Crystal & Symmetry & Case & Functional & Remark & Result \\
\hline
a 4-layer stack of MoS2 in AbA BcB CbC BaB stacking & - & sites lettered from the bottom, anions in capitals & rev-vdW-DF2 & not checked against measurements & average electrostatic potential at the atoms of layer 2 relative to those of layer 1 (layers numbered from the bottom) -53.0 mV; average electrostatic potential at the atoms of layer 3 relative to those of layer 2 (layers numbered from the bottom) -1.4 mV; average electrostatic potential at the atoms of layer 4 relative to those of layer 3 (layers numbered from the bottom) -69.9 mV \\
isolated neutral Se–Zr atom pair & - & lowest electronic state found, relative to the separate atoms & scalar-relativistic r2SCAN & not checked against measurements; r2SCAN's free Zr atom has a configuration that isn't the lowest in CCSD(T) & interatomic potential at 1 Å 169.0 eV; interatomic potential at 1.1 Å 111.2 eV; interatomic potential at 1.2 Å 73.23 eV; interatomic potential at 1.3 Å 47.54 eV; interatomic potential at 1.4 Å 30.75 eV; interatomic potential at 1.5 Å 18.87 eV \\
YReB$_4$ & Pbam, #55 & r2SCAN structure, axes c < a < b & LAK + Boltzmann transport with a constant relaxation time & the same calculation in r2SCAN missed its lab check on Hall coefficients for a constant mean free path; the mean Hall coefficient's sign depends on the scattering that is assumed & low-field ordinary Hall constant at 295 K for a field applied along the a direction (positive if hole-like) 1.29 ×10⁻¹⁰ m³/C; normal Hall coefficient at 295 K (low field along b, negative for n-type conduction) 3.44 ×10⁻¹⁰ m³/C; ordinary part of the weak-field Hall coefficient at 295 K for H//c (R$_H$ < 0 if electron-like) -0.035 ×10⁻¹⁰ m³/C; 295 K ordinary Hall coeff. (low field, avg. over directions, − for electrons, + for holes) 1.56 ×10⁻¹⁰ m³/C \\
an As dangling bond (backed by one As, one Ga and one In) near the interface of Al2O3 on As-terminated In0.5Ga0.5As(001) & - & 1.3 Å into the In0.5Ga0.5As from interface 1, the upper As-terminated (001) face of In0.5Ga0.5As against Al2O3, total charge 0, reaction: As-H + HF → As-F + H2 & HISS & one path at one site in one model; an end point may not be fully relaxed; more than one step, with one saddle converged; not checked against measurements & reverse reaction barrier 1.28 eV \\
amorphous InGaZnO4 of low density (5.24 g/cm³) & - & O atom (neighbours Ga at 1.89 Å (which has 4 O), Ga at 1.96 Å (4 O), Ga at 2.01 Å (4 O); 1.77 Å from the defect) at an O vacancy (charge +2; the missing O was bonded to 2 Ga and 1 Zn; nearest metals Ga at 1.8 Å, Ga at 2.0 Å, Zn at 2.3 Å, Zn at 3.0 Å and Zn at 3.7 Å) & r2SCAN with half a core hole & such values missed their lab check; a learned potential made the glass; includes a lasting rearrangement of the glass & chemical shift of the O K absorption edge onset vs. the same atom with the defect absent 0.30 eV; shift of the intensity-weighted mean energy of the O K-edge absorption vs. the same atom with the defect absent -0.37 eV \\
amorphous TiO2 with 4.1 OH per nm² & - & reaction [C6H6N]* + MoO2Cl2 → Cl* + [C6H6N]MoO2Cl at a full inhibitor layer of aniline (bound by aniline + OH* → C6H6N* + H2O; 2.7 per nm²), 1.46 nm² cell & r2SCAN+rVV10 & not checked against measurements; one patch of a glass that a learned potential made & reaction energy from the separated reactants to the adsorbed products -1.18 eV; net reaction energy with reactants and products at infinite separation -0.08 eV \\
zinc blende gallium monophosphide & - & technetium dopant on a gallium site, total magnetic moment 0 μB for q = 0 and 1 μB for q = -1 & DD-r2SCAN & such values missed their lab check & ΔE$_{rel}$ at q = 0, initial geometry q = -1 0.18 eV; Huang–Rhys factor for lattice relaxation after the charge-state change -1 → 0, evaluated in charge state 0 8.8; accepting-mode phonon energy ħΩ for charge state 0, along the 0/-1 configuration coordinate 19 meV; ΔE$_{rel}$ at q = -1, initial geometry q = 0 0.18 eV; Huang–Rhys factor for lattice relaxation after the charge-state change 0 → -1, evaluated in charge state -1 8.6; accepting-mode phonon energy ħΩ for charge state -1, along the 0/-1 configuration coordinate 19 meV \\
α-cristobalite SiO$_2$(101) with 4.9 Q3 silanols per nm² & - & etch step (*CH2)(*O)2SiF + H(g) → (*O)2SiHF + *CH2• (H• breaking the Si-C back bond, from the Si side; CH2 in place of one of the site's O neighbours), 1.63 nm² cell & r2SCAN+rVV10 & - & Si-H separation at the saddle point (bond formed in the reaction) 1.53 Å; r(Si-C) at the TS, bond broken 2.22 Å; lower bound on the imaginary frequency of the first-order saddle point 203 cm-1 \\
the gas-phase reaction Sb(iPr)3 → Sb(iPr)2 + iPr & - & - & a collision-limit estimate on ωB97M(2)//PBE0-D3(BJ) & not checked against measurements & upper-bound log10 k(p→∞) at 200 °C, with k in s⁻¹ -4.7; upper-bound log10 k(p→∞) at 300 °C, with k in s⁻¹ -0.3; upper-bound log10 k(p→∞) at 400 °C, with k in s⁻¹ 2.7 \\
dissociative electron ionisation of an isolated CF$_3$OCF$_3$ molecule giving neutral CF$_3$OCF$_2$, F⁺ and 2 outgoing electrons & - & parent molecule: bis(trifluoromethyl) ether & CCSD(T)//ωB97X-D3(BJ) & - & 0 K thermochemical threshold energy 22.73 eV \\
YF$_3$ in its bulk form & Pnma & etch reaction YF3(s) + CH4(g) → YF2(CH3)(g) + HF(g) & r2SCAN+rVV10 & - & overall reaction energy, normalized per atom removed 7.55 eV \\
the reaction H2O* + Cl* → HCl* + OH* on Si-terminated tetragonal WSi2(112) & - & - & harmonic transition-state theory on optB88-vdW//rev-vdW-DF2 & the same calculation in rev-vdW-DF2 missed its lab check on barriers & log10 of the reverse rate coefficient in s⁻¹ per surface site at 300 °C, for unit coverages of the reacting species 11.6 \\